First-principles data

With r²SCAN, we obtain for monoclinic Zn₂AuCa₈ in C2/m a bulk modulus of 25.3 GPa.